DFT results

ScPtSn, slab model of the (10-10) surface, ~8 Å thick, outermost Pt replaced by Ni
functional: HSE06
work function: 4.70 eV

Ti3Te2 (space group I4/mmm), two-dimensional structure, 1-layer
functional: rVV10
work function: 4.24 eV